DFT (LDA) run on CsKF2 (P4/mmm) (remark: doubtful: it includes the strain energy of another functional's geometry) finished: energy of mixing from CsF and KF in the Fm-3m structure = 62.58 meV/atom
optB88-vdW run on Cs7KF8 (Fm-3m) (remark: doubtful: it includes the strain energy of another functional's geometry) finished: energy of mixing from CsF and KF in the Fm-3m structure = 17.36 meV/atom